First-principles data

CsK2OCl [#127]; PBEsol (remark: doubtful); static relative permittivity: 17.8
BaZrGeO5 [#15], substitutional bismuth impurity at the germanium site (BiGe), substituted fraction x = 1/4; MACE-MPA-0 (machine-learned potential); ΔE_sub: 3.05 eV
Nb2TiVS5O3 [#8]; MS0 (remark: doubtful: it includes the strain energy of another functional's geometry); mixing energy relative to Nb2TiVO8 and Nb2TiVS8 in the Cmmm structure: 32.12 meV per atom
(101) LaTaO4 surface [#88], 9.7 Å slab; PBEsol; computed bandgap energy: 4.11 eV
KAsF4 [#5]; vdW-DF-C09; volume per atom: 15.8 Å³/atom
ScGe2 [C2/c]; HISS; DOS within ~0.4 eV of E_F: 0.315 states/eV per atom
(001) Bi2O2S surface [#58], 7.6 Å slab; HISS; computed minimum vertical band gap: 2.832 eV
Ti5TaC5 [#2], neutral tantalum on the titanium site (TaTi) (site 2 of 3), 33-atom supercell, elemental reference states; SevenNet-0 (machine-learned potential); E_form: 0.42 eV